compound  symmetry  system  theory  remark  result
Ti2BC  C2/m  -  r²SCAN  -  ΔE_f -0.96 eV per atom
Cu2BeSiTe4  I-4  (102) surface  r2SCAN+rVV10  may be polar  surface energy σ 0.61 J/m2
Li2TlMgSbSe4  P63mc  -  r2SCAN+rVV10  -  energy relative to competing phases 39 meV/atom
In2AlP3  I-4m2  -  r²SCAN  -  bulk modulus 75 GPa